First-principles data

1. a free-standing (111) film of 5 cation layers cut from cubic (Fm-3m) ZrO2, with 2 H2O taken up on each face per 45 Å² cell: r2SCAN+rVV10 (remark: this method missed its lab check; the film left that phase as it relaxed, and what it became depends on the search; the bare film was held to its symmetry) [E(slab + n H2O) − E(bare slab) − n E(H2O)]/n -1.572 eV
2. free-standing Hf0.5Zr0.5O2 slab (parent phase: tetragonal P42/nmc, orientation: (112), cation layers: 8), 3.6 × 3.6 × 5.2 Å cell setting, Hf/Zr ordered in alternate layers, substitutional NH on 1 O site(s) per 37 Å² of each surface: r2SCAN on r2SCAN+rVV10 geometries (remark: not checked against measurements; it may have no barrier to the lower form; rough, as the bare film leaves this phase; only metastable) reaction energy relative to the bare film per O replaced by NH, with NH3 consumed and H2O released (negative if favorable) 1.437 eV
3. free-standing HfO2 slab (parent phase: polar orthorhombic Pca21, orientation: (001), cation layers: 6), P ∥ c, 4 H2O(ads) per face and 1 H⁺ transferred (+ face → − face) per 26 Å² cell: LDA on r2SCAN+rVV10 geometries (remark: not checked against measurements; rough, as the bare film leaves this phase) H2O adsorption energy per cell relative to the bare film (negative = favorable) -11.826 eV